Calculated properties

amorphous HfO2 with 6.7 OH per nm², reaction [C4H4N]* + HfCl4 → Cl* + [C4H4N]HfCl3 at a full inhibitor layer of pyrrole (bound by pyrrole + OH* → C4H4N* + H2O; 3.3 per nm²), less one molecule per cell,, 1.19 nm² cell; r2SCAN+rVV10 (remark: not checked against measurements; from a constrained structure, not a true saddle; one patch of a glass that a learned potential made; the products lie above the transition state); transition-state energy (relative to the separated reactants) -0.93 eV
bare W(110) surface, reaction HfCp(OMe)3 → Hf(C5H5)(OMe)2* + OMe* (HfCp(OMe)3 = (cyclopentadienyl)trimethoxohafnium) at a full inhibitor layer of acetic acid (bound by AcOH → C2H3O2* + ½ H2; 7.4 per nm²), 1.48 nm² cell; r2SCAN+rVV10 (remark: not checked against measurements; from a constrained structure, not a true saddle); transition-state energy (relative to the separated reactants) 6.57 eV; activation barrier (from the adsorbed state) 7.15 eV; shift of the transition-state energy by the inhibitor (inhibited less uninhibited surface, each at its best site) 9.87 eV
silanol-terminated SiO2(101) in the α-cristobalite structure, αOH = 4.9 OH/nm² (single silanols only), reaction O-Zr(C5H5)(NMe2)2* + O3 → O-Zr(C5H5)(NMe2)(NMeCH2-OOOH)* (oxidant's insertion; following O-H* + ZrCp(NMe2)3 → O-Zr(C5H5)(NMe2)2* + HNMe2; the grafted Zr is bonded to one O of the surface), 1.63 nm² cell; HSE06-D3(BJ)//r2SCAN+rVV10 (remark: not checked against measurements; a lower path may exist; one determinant describes ozone poorly); transition-state energy (relative to the separated reactants) -0.12 eV; reverse barrier 2.02 eV
OH- and NH-terminated β-Si3N4(0001) (6.0 OH/nm², 6.0 NH/nm²), reaction O-H* + MoCl5 → O-MoCl4* + HCl, 1.50 nm² cell; r2SCAN+rVV10 (remark: this method missed its lab check on barriers; a higher saddle may lie on the way; the slab has a lower form); transition-state energy (relative to the separated reactants) 0.04 eV
bare Mo(110) surface, reaction TaCl5 → TaCl4* + Cl* at a full inhibitor layer of aniline (bound by aniline → C6H6N* + ½ H2; 2.6 per nm²), 1.54 nm² cell; optB88-vdW//r2SCAN+rVV10 (remark: not checked against measurements; an unconfirmed saddle; the inhibitors move aside, over an unknown barrier); transition-state energy (relative to the separated reactants) 0.64 eV; activation barrier (from the adsorbed state) 1.68 eV
a-Ta2O5 slab with 4.7 surface OH per nm², reaction [C2H5O]* + Ru(tmm)(CO)3 → [C2H5O]Ru(tmm)(CO)2* + CO (Ru(tmm)(CO)3 = tricarbonyl(trimethylenemethane)ruthenium) at a full inhibitor layer of ethanol (bound by EtOH + OH* → C2H5O* + H2O; 4.7 per nm²), 1.27 nm² cell; ωB97M-V//r2SCAN+rVV10 (remark: not checked against measurements; from a constrained structure, not a true saddle; one patch of a glass that a learned potential made; the slab has a lower form; the true top may be higher); transition-state energy (relative to the separated reactants) 1.51 eV; activation barrier (from the adsorbed state) 2.09 eV
m-ZrO2(-111) hydroxylated with 4.5 bridging OH nm⁻², reaction O-H* + Ru(tmm)(CO)3 → O-Ru(CO)3(tmm·H)* (Ru(tmm)(CO)3 = tricarbonyl(trimethylenemethane)ruthenium) at a full inhibitor layer of butylphosphonic acid (bound by BuPO3H2 + OH* → PC4H10O3* + H2O; 4.5 per nm²), 1.33 nm² cell; ωB97M-V//r2SCAN+rVV10 (remark: not checked against measurements; a structure isn't fully relaxed; from a constrained structure, not a true saddle; other bonds change too; the reference layer relaxed to a lower form); transition-state energy (relative to the separated reactants) 6.90 eV; activation barrier (from the adsorbed state) 7.59 eV; shift of the transition-state energy by the inhibitor (inhibited less uninhibited surface, each at its best site) 6.46 eV
bare Ru(0001) surface, reaction [C5H5N]* + Ru(PhEt)(Et-chd) → [C5H5N]Ru(PhEt)* + Et-chd (Ru(PhEt)(Et-chd) = (1-ethyl-1,4-cyclohexadiene)(ethylbenzene)ruthenium) at a full inhibitor layer of pyridine (bound by pyridine → pyridine*; 2.5 per nm²), 1.57 nm² cell; r2SCAN+rVV10 (remark: not checked against measurements; from a constrained structure, not a true saddle); transition-state energy (relative to the separated reactants) 0.97 eV; activation barrier (from the adsorbed state) 2.02 eV
a-Al2O3 slab with 7.2 surface OH per nm², reaction O-H* + MoO2Cl2 → O-MoO2Cl* + HCl at a full inhibitor layer of methanesulfonic acid (bound by MeSO3H + OH* → CH3SO3* + H2O; 3.6 per nm²), less one molecule per cell,, 1.11 nm² cell; HSE06-D3(BJ)//r2SCAN+rVV10 (remark: not checked against measurements; one patch of a glass that a learned potential made; the slab has a lower form); transition-state energy (relative to the separated reactants) -0.12 eV; activation barrier (from the adsorbed state) 1.23 eV; reaction energy (from the separated reactants to the separated products) -0.32 eV
clean TiN(100), reaction [C2H5O]* + MoCl5 → Cl* + [C2H5O]MoCl4 at a full inhibitor layer of ethanol (bound by EtOH → C2H5O* + ½ H2; 6.7 per nm²), 1.78 nm² cell; r2SCAN+rVV10 (remark: not checked against measurements; from a constrained structure, not a true saddle); transition-state energy (relative to the separated reactants) 0.07 eV
OSG (SiCOH) with one methyl group per Si atom (modeled as Si22C22O33H66), reaction Si-O + HCl → Si-Cl + H-O of one molecule with one Si-O bond, at one 1.65 Å bond picked for a low product, with the attacked Si bonded to 3 O and 1 C, and the leaving O to 2 Si at an angle of 128° to the bond; r2SCAN+rVV10 (remark: barely checked against measurements; the glass is a bond-switching model; probably about 0.2 eV too low, to judge by coupled cluster on molecules); transition-state energy (relative to the free gas and the empty glass) 1.03 eV; activation barrier (from the molecule's lowest state beside the bond) 1.27 eV
hydrogenated amorphous silicon-carbon alloy (a-SiC:H) with 42 at.% H (model composition Si40C44H60), reaction Si-CH3 + H2 → Si-H + CH4 of one molecule with one Si-CH3 bond, at one 1.88 Å bond picked as typical, with the attacked Si bonded to 4 C, and the leaving C to 3 H and 1 Si at angles of 109°, 112° and 113° to the bond; r2SCAN on r2SCAN+rVV10 geometries (remark: barely checked against measurements; the glass is a bond-switching model; other bonds change too; probably about 0.2 eV too low, to judge by coupled cluster on molecules); transition-state energy (relative to the free gas and the empty glass) 3.01 eV; activation barrier (from the molecule's lowest state beside the bond) 2.74 eV
bare Cu(111) surface, reaction Ru(EtCp)2 → C14H17Ru* + H* (by C-H scission; Ru(EtCp)2 = bis(ethylcyclopentadienyl)ruthenium) at a full inhibitor layer of butylphosphonic acid (bound by BuPO3H2 → PC4H10O3* + ½ H2; 5.4 per nm²), less one molecule per cell,, 1.48 nm² cell; optB88-vdW//r2SCAN+rVV10 (remark: not checked against measurements; an unconfirmed saddle; the inhibitors move aside, over an unknown barrier; the reference layer relaxed to a lower form); transition-state energy (relative to the separated reactants) 2.17 eV; activation barrier (from the adsorbed state) 2.87 eV; shift of the transition-state energy by the inhibitor (inhibited less uninhibited surface, each at its best site) 2.00 eV
porous organosilicate glass (SiCOH) with two methyl groups to three Si (modelled as Si27C18O45H54), reaction Si-CH3 + H2 → Si-H + CH4 of one molecule with one Si-CH3 bond, at one 1.83 Å bond picked as typical, with the attacked Si bonded to 3 O and 1 C, and the leaving C to 3 H and 1 Si at angles of 110°, 110° and 112° to the bond; rev-vdW-DF2 on r2SCAN+rVV10 geometries (remark: barely checked against measurements; the glass is a bond-switching model; other bonds change too; probably about 0.2 eV too low, to judge by coupled cluster on molecules); transition-state energy (relative to the free gas and the empty glass) 2.94 eV; activation barrier (from the molecule's lowest state beside the bond) 3.04 eV
B/P co-doped amorphous silica (3 B and 2 P per 14 Si, Si28B6P4O75 supercell), reaction Si-O + H2O → Si-OH + H-O of one molecule with one Si-O bond, at one 1.61 Å bond picked as typical, with the attacked Si bonded to 4 O, and the leaving O to 2 Si at an angle of 144° to the bond; PBE0-D3(BJ) on r2SCAN+rVV10 geometries (remark: barely checked against measurements; the glass is a bond-switching model; probably about 0.2 eV too low, to judge by coupled cluster on molecules); transition-state energy (relative to the free gas and the empty glass) 1.44 eV
bare Pt(111) surface, reaction [C5H14NSi]* + Hf(NMe2)4 → NMe2* + [C5H14NSi]Hf(NMe2)3* (Hf(NMe2)4 = tetrakis(dimethylamido)hafnium) at a full inhibitor layer of (dimethylamino)trimethylsilane (bound by SiMe3(NMe2) → SiC5H14N* + ½ H2; 1.8 per nm²), 1.67 nm² cell; r2SCAN+rVV10 (remark: not checked against measurements); transition-state energy (relative to the separated reactants) 0.91 eV; activation barrier (from the adsorbed state) 1.70 eV; reaction energy (from the separated reactants to the adsorbed products) 0.31 eV
Cu2O(100) with 5.6 bridging OH per nm² (a model of copper's native oxide), reaction HfCl4 → HfCl3* + Cl* at a full inhibitor layer of (dimethylamino)trimethylsilane (bound by SiMe3(NMe2) + H* → SiC3H9* + C2H7N; 2.8 per nm²), 1.43 nm² cell; rev-vdW-DF2//r2SCAN+rVV10 (remark: not checked against measurements); transition-state energy (relative to the separated reactants) 1.00 eV; activation barrier (from the adsorbed state) 1.33 eV; shift of the transition-state energy by the inhibitor (inhibited less uninhibited surface, each at its best site) 1.81 eV